{"formula": "CdI2-type SnSe2", "case": "freestanding sheet, 3-layer-thick film", "xc": "HSE06@PBE", "ionisation energy [eV]": 6.3}
{"formula": "PbSe", "case": "(001) film, about 9 Å thick, with Mg for the outermost Pb", "xc": "DFT-HSE06", "ionisation energy [eV]": 5.5}
{"formula": "CuSi2P3", "sg": "P3m1", "case": "(11-20) surface, 3.7 Å film", "xc": "DFT-PBE", "ionisation energy [eV]": 5.4}
{"formula": "PtSTe (11-20)", "sg": "P3m1", "case": "3.8-Å-thick slab", "xc": "DFT-r2SCAN", "ionisation energy [eV]": 4.9}